{"compound": "Y4CPSe2", "space_group": "P2/m", "method": "DFT (r2SCAN)", "E_f [eV/atom]": -1.71}
{"compound": "VW6Mo", "space_group": "P4/mmm", "method": "DFT (r2SCAN)", "E_f [eV/atom]": -0.06}
{"compound": "CeInOS2", "space_group": "P4/nmm", "method": "DFT (r2SCAN)", "E_f [eV/atom]": -2.09}
{"compound": "La8Bi4SbTe3", "space_group": "R-3m", "method": "r2SCAN+rVV10", "E_f [eV/atom]": -1.56}
{"compound": "CaLaCuGe3", "space_group": "Fmmm", "method": "DFT (r2SCAN)", "E_f [eV/atom]": -0.71}
{"compound": "VWCr", "space_group": "Cmcm", "method": "DFT (r2SCAN)", "E_f [eV/atom]": 0.02}
{"compound": "SrPd3As", "space_group": "P4/nmm", "method": "DFT (r2SCAN)", "E_f [eV/atom]": -0.76}
{"compound": "Li4SrIn8", "space_group": "I4/mmm", "method": "DFT (r2SCAN)", "E_f [eV/atom]": -0.36}
{"compound": "K2CuPdF6", "space_group": "I4/mmm", "method": "DFT (r2SCAN)", "E_f [eV/atom]": -2.25}
{"compound": "Li2PbUBr8", "space_group": "P-1", "method": "r2SCAN+U", "E_f [eV/atom]": -1.50}
{"compound": "K3ThF7", "space_group": "Cm", "method": "DFT (r2SCAN)", "E_f [eV/atom]": -3.69}
{"compound": "WO(PO4)", "space_group": "Fddd", "method": "r2SCAN+U", "E_f [eV/atom]": -2.25}
{"compound": "PdTiO4", "space_group": "I4_1md", "method": "DFT (r2SCAN)", "E_f [eV/atom]": -1.86}
{"compound": "AgBiO2", "space_group": "P6_3/mmc", "method": "DFT (r2SCAN)", "E_f [eV/atom]": -0.76}
{"compound": "Sc6Mo7", "space_group": "R-3m", "method": "DFT (r2SCAN)", "E_f [eV/atom]": 0.10}
{"compound": "LiBa4Np3O12", "space_group": "R-3", "method": "r2SCAN+U", "E_f [eV/atom]": -3.22}